[r2SCAN ΔSCF] amorphous Ga2O3, Ga atom (neighbours O at 1.85, 1.91 and 1.94 Å; H at 1.58 Å; nearest metal Ga at 2.69 Å; 1.58 Å from the defect) at interstitial H (charge -1; as H on metal; nearest metals Ga at 1.6 Å, Ga at 2.1 Å, Ga at 2.8 Å, Ga at 2.8 Å and Ga at 3.5 Å) (remark: not checked against measurements; a learned potential made the glass; usually not the lowest form at this charge; without the cell's charged background, about 0.2 eV higher per unit of positive charge): Ga 2p chemical shift in binding energy, referenced to the average of all Ga sites in the defect-free film = -0.05 eV
[LC-ωPBE-D3(BJ)/SMD//B3LYP-D4] Si–N bond cleavage in Si(NHSiH₃)₂(NH₂)-NH₂ (silicon nitride cluster model) via acid hydrolysis with aqueous H₃O⁺, 3 further explicit waters, etchant at 1 mol/L, an alternative to the lowest path found, associative path (remark: this method missed its lab check; ωB97M-V's Si-N barriers are far below those from measured etch rates): Gibbs free energy barrier at 25 °C (largest rise from the reactants or any preceding minimum) = 25.6 kJ/mol
[ωB97M-V//ωB97X-D3(BJ)] gaseous TaMe2⁻, triplet, anion of: dimethyltantalum (remark: the singlet is spin-contaminated, so the true gap is probably about twice this; a ground state's spin is unsure): ΔE_elec(singlet − triplet) = 0.32 eV
[r2SCAN-D4//ωB97X-D3(BJ)] the gas-phase ion-pair formation e⁻ + Rh(PH3) → Rh⁻ + PH3⁺ + e⁻ (remark: not checked against measurements; an atom's spin-orbit lowering may be too small): thermodynamic threshold energy at 0 K = 10.56 eV
[PBEsol ΔSCF on r2SCAN+rVV10 geometries] TiN(111), with a full layer of O in the places of the next N, and H on one O in three, C atom (bonded to 3 H and In; one of 3 alike) of intact adsorbed InMe3, coverage 1.08 per nm² (remark: its lab check passed, but had no case like this; an idealized termination; the hole is probably overscreened in this small cell): C 1s BE (vs. EF, one-point calibration to experiment) = 284.13 eV
[harmonic transition-state theory on RPBE//rev-vdW-DF2] reaction (CH₃)₃CN* + O* → CH₃C(CH₂)(CH₃)N* + OH* on the Mo(110) surface: lg(kf/s⁻¹) at 200 °C, site-normalised, unit coverages = -5.5, lg(kf/s⁻¹) at 300 °C, site-normalised, unit coverages = -2.5, lg(kf/s⁻¹) at 400 °C, site-normalised, unit coverages = -0.3, base-10 logarithm of the per-site reverse rate constant in s⁻¹ at 300 °C and unit coverages = 7.5
[DFT (LDA)] perovskite BaTiO₃ supercell of 8 formula units with 1 Ti vacancy and 2 O vacancies, lowest arrangement found, stress-free, space group Cm, pseudocubic axes a ≤ b ≤ c (remark: not checked against measurements): lattice constant a = 3.936 Å, b-axis lattice constant = 3.936 Å, unit-cell dimension c = 3.985 Å, unit-cell volume per formula unit (V/Z) = 61.72 Å^3, average bond angle at the anions bridging octahedra = 173.3 deg, greatest deviation of any interaxial angle from 90° = 0.3 deg
[r2SCAN+rVV10] Cu (111), bare, reaction Ru(tmm)(CO)3 → Ru(tmm)(CO)2* + CO* (Ru(tmm)(CO)3 = tricarbonyl(trimethylenemethane)ruthenium) at a full inhibitor layer of butylphosphonic acid (bound by BuPO3H2 → PC4H10O3* + ½ H2; 5.4 per nm²), 1.48 nm² cell (remark: not checked against measurements; a product has no bond to the surface, and might desorb; a surface atom is drawn up, over an unknown barrier; the inhibitors move aside, over an unknown barrier): energy of the adsorbed products relative to the separated reactants = 2.43 eV
[B2GP-PLYP-D3(BJ)//ωB97X-D3(BJ)] gas-phase ion-pair formation e⁻ + SiF3(OEt) → SiF3⁻ + OEt⁺ (rearranged) + e⁻ (remark: not checked against measurements): thermodynamic threshold energy at 0 K = 9.36 eV
[transition-state theory on ωB97M-V//r2SCAN+rVV10] amorphous SiO₂ surface bearing 4.1 OH groups per nm², reaction O-H* + SiMe3(NEt2) → O-SiMe3* + HNEt2 (SiMe3(NEt2) = (diethylamino)trimethylsilane), 1.45 nm² cell, gas at 10 Pa (remark: r2SCAN+rVV10 missed its lab check on sticking probabilities; one patch of a glass that a learned potential made; the adsorbed and transition states count from slightly different forms of the surface; the reference surface relaxed to a lower form; the slab has a lower form): log10 of the net turnover frequency in s⁻¹ at 150 °C, neglecting competing reactions = 3.2, log10 of the net turnover frequency in s⁻¹ at 250 °C, neglecting competing reactions = 2.0, log10 of the net turnover frequency in s⁻¹ at 350 °C, neglecting competing reactions = 1.2, log10 of the net turnover frequency in s⁻¹ at 450 °C, neglecting competing reactions = 0.6
[rev-vdW-DF2//r2SCAN+rVV10] (112̄0) surface of α-AlF₃, reaction Al* + 3 F* + 2 SiCl4(g) → Al vacancy + AlFCl2(g) + 2 SiFCl3(g) at a top Al atom (originally bonded to 5 F), 1.39 nm² cell (remark: r2SCAN+rVV10 missed its lab check on which materials etch): total reaction energy per atom removed = 3.04 eV
[r2SCAN+rVV10] AlN (wurtzite), Mg content 16.7% and Ti content 16.7% of cation sites, (0001) film at -1% biaxial strain, one quasi-random Al32Mg8Ti8N48 cell: ECN of N = 3.8, average bond length of N = 1.907 Å
[DFT-r2SCAN] Au (gold) (Fm3̄m), free-standing (111) nanofilm (thickness 0.71 nm), 3 atomic layers, 300 K, current along [1-21] (remark: not checked against measurements): ballistic-limit G/W (chemical potential shift Δμ = -0.2 eV) = 7.60 G₀/nm, ballistic-limit G/W (chemical potential shift Δμ = -0.1 eV) = 8.09 G₀/nm, ballistic-limit G/W (chemical potential shift Δμ = +0.1 eV) = 8.40 G₀/nm, ballistic-limit G/W (chemical potential shift Δμ = +0.2 eV) = 8.33 G₀/nm
[PBE0-D3(BJ)/SMD//B3LYP-D4] aqueous cleavage of the Si-O bond of Si(OH)3-OAl(OH)3⁻ (a cluster model of a silicate of Al) by OH⁻, 3 further explicit waters, etchant at 1 mol/L, associative path (remark: this method missed its lab check; continuum solvation is poor at so high a charge; the metal has fewer neighbors than in many solids, so may react far more easily than its film; the metal may hold too few waters; forms with a further bridge, which can be much lower, were left out): Gibbs free energy barrier at 25 °C (largest rise from the reactants or any preceding minimum) = 77.4 kJ/mol, log10 of the Eyring rate constant per bond (s⁻¹) at 25 °C and 1 M etchant = -0.8
[DFT-r2SCAN] amorphous In-Zn oxide (In:Zn = 1:2), O atom (bonded to 2 In and 2 Zn; 3.23 Å from the defect) at an O vacancy holding one H (charge +1; as H on metal; the missing O was bonded to 4 In; nearest metals In at 1.9 Å, In at 2.2 Å, In at 2.5 Å, Zn at 2.9 Å and In at 2.9 Å) (remark: not checked against measurements; a learned potential made the glass; without the cell's charged background, about 0.2 eV higher per unit of positive charge; with the core hole its sign may differ): ΔEB(O 1s, initial state) with respect to the pristine-film O average = 0.42 eV, change in the atom's initial-state O 1s binding energy on introducing the defect = 0.19 eV
[ωB97M-V//r2SCAN+rVV10] ZrCl₄ on H-terminated Si₀.₅Ge₀.₅(100)-(2×1), with one H per dimer atom, coverage 0.82 per nm², intact (remark: not checked against measurements; one random arrangement of the alloy): ΔE_ads (negative means binding) = -0.65 eV
[LAK on r2SCAN geometries] amorphous InGaZnO₄ cooled from the melt at 3 K/ps, O atom (bonded to 1 In, 1 Ga and 1 Zn; to 1 In, 2 Ga and 1 Zn without the defect; 2.59 Å from the defect) at interstitial H (charge -1; as a hydroxyl; nearest metals Ga at 2.4 Å, Ga at 2.4 Å, Zn at 2.5 Å, In at 3.1 Å and In at 3.2 Å) (remark: such values missed their lab check; a learned potential made the glass; metals trap two of the electrons, and in HSE06 such forms are almost never as stable as charge +1; includes a lasting rearrangement of the glass): ¹⁷O QCC (C_Q) = 4.56 MHz
[DFT (LDA)] scandium-doped ZrO₂ in the polar Pca2_1 phase, Sc on 6.25% of cation sites with compensating V_O on 1.56% of O sites, clamped to the polar phase's (001) plane at +3% biaxial strain, in its own lowest orientation, one quasi-random Zr30Sc2O63 cell (remark: not checked against measurements): energy relative to the polar orthorhombic Pca2_1 film = -21.6 meV per formula unit
[HSE06 on r2SCAN geometries] amorphous In-Ga-Zn-O (In:Ga:Zn = 1:3:6), O atom (bonded to 1 In, 1 Ga and 2 Zn; 2.56 Å from the defect) at an O vacancy holding one H (charge -1; as H on metal; the missing O was bonded to 1 Ga and 2 Zn; nearest metals Ga at 1.5 Å, Zn at 1.7 Å, Zn at 1.8 Å, Zn at 2.7 Å and Ga at 3.3 Å) (remark: such values missed their lab check; a learned potential made the glass; metals trap two of the electrons, and in HSE06 such forms are almost never as stable as charge +1): ¹⁷O QCC (C_Q) = -2.75 MHz
[r2SCAN ΔSCF on r2SCAN+rVV10 geometries] clean c-TaN(100) with a distorted structure, C atom (bonded to 3 H and Si; one of 3 alike) of intact adsorbed SiMe3(NMe2), coverage 0.65 per nm² (remark: not checked against measurements; the thin slab distorts; the surface is metastable, as it has a lower form; the slab is probably too thin, so it may be 0.4 eV off; at best metastable, as a reacted form is lower; the hole is probably overscreened in this small cell): C 1s core-level shift vs. C bound to 3 H and Si in gas-phase DMATMS after adding the work function of the adsorbate-free surface = -0.91 eV, relaxation contribution to the C 1s XPS chemical shift (referenced to C with 3 H and one Si as bonded neighbors in TMSDMA vapor, work function of the surface before adsorption added) = -2.31 eV
[PBE0-D3(BJ)] gas-phase reaction SbCl3(PMe3) → SbCl3 + PMe3: length of the Sb-P bond to the dissociating ligand before dissociation = 2.562 Å, Σ(Wiberg-Mayer bond orders) to the leaving ligand = 0.75, reciprocal of the compliance constant of the bond that breaks = 144 N/m, Q_Bader(L), L = leaving ligand, reactant geometry = 0.42 e, electronic dissociation energy to frozen fragments = 253 kJ/mol
[DFT-HSE06] amorphous In-Ga-Zn-O (In:Ga:Zn = 2:1:2), O vacancy (charge +1; the missing O was bonded to 2 In and 1 Ga; nearest metals In at 1.7 Å, In at 2.1 Å, Ga at 2.1 Å, Ga at 3.2 Å and Zn at 3.4 Å) (remark: not checked against measurements; a learned potential made the glass; it may ionize in a larger cell): energy relative to the average of the two neighboring charge states (positive if this form is never stable) = 0.61 eV
[ωB97X-D3(BJ)] gaseous InMe3(NH3)⁻, doublet, in loosely held pieces, anion of: amminetrimethylindium (remark: the ion is at best metastable): vibrational zero-point energy = 3.796 eV
[r2SCAN+rVV10//rev-vdW-DF2] reaction (Cp)* → cyclo[CCHCHCHCH]* + H* on Si-terminated ZrSi2(021) (axes c < a < b) (remark: the same calculation in rev-vdW-DF2 missed its lab check): forward activation barrier from the adsorbed reactant = 1.17 eV